Calculated properties

O interstitial near the amorphous HfO₂/amorphous Al₂O₃ interface (in amorphous HfO₂, 5.8 Å away from interface 1, relaxed coordination 3 × Hf + 1 × O in charge state +2 and 4 × Hf in charge state -2) was studied in HSE (remark: one site in one model; this method missed its lab check), where its A_iso(17O) of the atom with the highest spin population, q = +1 equals -54.1 MHz.
O interstitial near the amorphous HfO₂/amorphous SiO₂ interface (6.0 Å from interface 1 in a-HfO₂, bonded to 2 O for q = +2 and to 3 Hf for q = -2) was studied in HSE (remark: one site in one model; the defect moves or rebonds away from this site; its depth differs with its charge; this method missed its lab check), where its A_iso(17O) of the atom with the highest spin population, q = -1 equals -52.6 MHz.
O interstitial near the amorphous Al₂O₃/amorphous In₃GaZn₂O₈ interface (site 2.4 Å deep on the a-In₃GaZn₂O₈ side of interface 1, coordination 2 Ga + 1 O for q = +2, 2 Ga + 1 Zn for q = -2) was studied in HSE (remark: one site in one model; the defect moves or rebonds away from this site; this method missed its lab check), where its A_iso(17O) of the atom with the highest spin population, q = +1 equals -52.1 MHz.
an extra oxygen atom in an interstitial position near the boundary between Al₂O₃ (amorphous) and In₂O₃(001) (bixbyite) (0.0 Å into the amorphous Al2O3 from interface 2, bonded to 1 Al + 1 In + 1 O at charge +2, bonded to 4 In at charge -2) was studied in HSE (remark: one site in one model; the defect moves or rebonds away from this site; its depth differs with its charge; this method missed its lab check), where its A_iso(17O) of the atom with the highest spin population, q = -1 equals -51.3 MHz.